- (101) surface of α-cristobalite SiO2 with 4.9 Q³ silanols per nm², reaction O-H* + SiH3(NiPr2) → O-SiH2(NiPr2)* + H2 (first ligand exchange), 1.63 nm² supercell: HSE06-D3(BJ)//r2SCAN+rVV10 (remark: not checked against measurements) ΔE_ads of the pre-reaction complex (negative when bound) -0.87 eV, E(separated products) − E(separated reactants) -1.44 eV, reaction energy at the best site found, after byproduct desorption and relative to the separated reactants -1.60 eV, reaction energy from isolated reactants to adsorbed products (before desorption) -1.53 eV, energy cost of releasing the product molecule from the surface into the gas phase 0.09 eV
- clean Si(001)-2×1, reaction B2H6(g) → BH3* + BH3* (dissociative adsorption; the two halves go to opposite ends of two neighbouring dimers) at whichever two nearby dimer atoms give the lowest path (bare Si and bare Si), 2.36 nm² cell: rev-vdW-DF2//r2SCAN+rVV10 (remark: not checked against measurements) adsorption energy of the reactant before it reacts (negative values mean binding) -0.40 eV, reaction energy from separated reactants to product -1.05 eV, reaction energy for the lowest-energy site found, from separated reactants to product -1.21 eV